Simulation summary

* Zr-Au compound Zr2Au (I4/mmm), (100)-oriented surface, 5.0 Å slab: PET-MAD-S 1.6 (machine-learned potential) E_surf 2.0 J/m2
* lithium niobite(11-20) (P6_3/mmc), 7.2 Å slab: DFT (PBE) (remark: doubtful: it includes the strain energy of another functional's geometry) E_surf 2.2 J/m2
* orthorhombic barium fluoride(001) (Pnma), 8.0 Å slab: PET-OMAD-S (machine-learned potential) E_surf 0.4 J/m2; vs measured: BaF2 (phase not stated): surface energy = 0.28 J/m² (78 K)
* In2PAs(11-20) (R-3m), 7.8 Å slab: DFT (PBE) (remark: doubtful: it includes the strain energy of another functional's geometry) E_surf 0.5 J/m2
* Sr2HfZrO6 (I4/m), (100) surface, 11.5 Å film: r2SCAN meta-GGA (remark: doubtful: it includes the strain energy of another functional's geometry) E_surf 1.3 J/m2
* K2PbPCl(100) (Cmmm), 13.1 Å slab: r2SCAN meta-GGA E_surf 0.1 J/m2
* LiNbO3-type lithium tantalate(11-20), 10.3 Å slab: DFT (PBEsol) E_surf 1.3 J/m2
* Ga3NO3(0001) (P6_3/m), 6.2 Å slab: SevenNet-0 (machine-learned potential) E_surf 0.9 J/m2